- orthorhombic InGa<sub>4</sub>Sb<sub>5</sub> (Imm2): r2SCAN+D4 (remark: doubtful) refractive index at a wavelength of 589 nm 4.105, optical constant k at λ = 589 nm 1.634